Computed values

| formula | space group | system | functional | largest shift of a host atom [Å] |
|---|---|---|---|---|
| PtCuAl3 | P-3m1 | neutral interstitial copper (Cu(i)), 30-site supercell | PBE | 0.069 |
| Al2S3 | R-3c | neutral interstitial sulfur (S(i)), 30-site supercell | PBEsol | 0.785 |
| BiSeI | Pnma | neutral interstitial selenium (Se(i)), 24-site supercell | r2SCAN+D3(BJ) | 0.754 |
| monoclinic HfO2 | - | neutral interstitial oxygen (O(i)), 24-site supercell | PBEsol | 0.694 |
| CaZnBiF | P4/nmm | neutral hydrogen interstitial defect (H(i)), 32-site supercell | r2SCAN | 1.238 |
| cubic SrF2 | Fm-3m | neutral hydrogen interstitial defect (H(i)), 24-site supercell | r2SCAN | 0.017 |
| Ge3Si3N8 | Imm2 | neutral H interstitial, 28-atom cell | PBE | 0.152 |
| B6PN5 | P31m | neutral oxygen interstitial defect (O(i)), 36-site supercell | PBEsol | 0.597 |